{"formula": "tantalum-doped In2O3 (Ia-3) containing 9.5×10²⁰ cm⁻³ of substitutional Ta_In (3.12% of that sublattice)", "case": "periodic supercell, dopant charge state q = 0, site next to 6 O, undoped r2SCAN cell parameters, site point group 2, SOC not included", "xc": "TASK on r2SCAN geometries", "remark": "the same calculation in HSE06 missed its lab check; another form is close in energy, and other methods may prefer it", "Fermi energy measured from the top of the valence band [eV]": 4.174, "optical band gap widening [eV]": 1.531, "m*_opt (electrons) [mₑ]": 0.530, "plasma energy E_p without background dielectric screening [eV]": 2.23}
{"formula": "F-43m SiGe host with antimony incorporated at 3.7% of the germanium lattice positions (8.7×10²⁰ cm⁻³)", "case": "ordered alloy, periodically repeated neutral dopants, lattice constants fixed at the undoped r2SCAN values, no SOC", "xc": "TASK on r2SCAN geometries", "remark": "the same calculation in HSE06 missed its lab check", "Fermi energy measured from the top of the valence band [eV]": 1.333, "m*_opt (electrons) [mₑ]": 0.362, "plasma energy E_p without background dielectric screening [eV]": 1.82}